DFT results

When orthorhombic Sr2OI2 (Ibam) is calculated with r2SCAN meta-GGA, the total (electronic + ionic) dielectric constant ε_0 for screening of a point charge is 9.9.